- isolated slab with 6 metal-atom layers built from bulk P42/nmc HfO2 in the (101) orientation, indexed on a 3.6 × 3.6 × 5.2 Å cell, with 2 H2O taken up on each face, doped with 1 Al for Hf and 1 interstitial H per 45 Å² cell, dopants in the outermost cation layer at the face with the lower vacuum level before doping: LDA on r2SCAN+rVV10 geometries (remark: not checked against measurements; the doped film is only metastable) solution energy (taking up corundum and H2O and giving off monoclinic HfO2) -0.306 eV per Al
- polar o-phase (Pca21) ZrO2 (010) film with 6 layers of metal ions and vacuum on both sides, polar axis along c, 2×1 supercell, clean surfaces, 2 Al substituting for Zr in the outermost cation layer, 1 O vacancy, both per 54 Å² supercell: LDA on r2SCAN+rVV10 geometries (remark: not checked against measurements) solution energy (taking up corundum and giving off monoclinic ZrO2) 0.321 eV per Al, change on doping in the vacuum-level step (face near the dopants minus far face) -0.52 eV